Computed values

formula & space group & case & theory & remark & work function φ [eV] \\
\hline
Ti3Co2Au3 & P-62m & (10-10) surface, 5.9 Å film & HSE06 & - & 4.09 \\
tetragonal Mo₅Al₃ & I4/mcm, tetragonal & (001) surface plane, film thickness 8.8 Å & HSE06 & - & 4.35 \\
TiCoNiZn & I-4m2 & (100) surface, 7.7 Å film & PBEsol & - & 4.43 \\
tetragonal AgCuGa₄ & P4/mmm, tetragonal & (101) surface plane, film thickness 10.2 Å & HSE06 & - & 4.22 \\
Ti2NiAs & P21/m & (010) surface, 3.6 Å film & HSE06 & - & 3.86 \\
BaYb₂NiO₅ & - & (100)-oriented film, ca. 7 Å thick & PBEsol & doubtful: the cells may be in different spin or electronic states, so their differences needn't come from the stated change & 3.54 \\
rhombohedral Ba₂AuSi & R3m, rhombohedral & (112̄0) surface plane, film thickness 8.9 Å & HSE06 & - & 2.43 \\
PdCd & P4/mmm & (110) surface, 10.6 Å film & LDA & - & 4.60 \\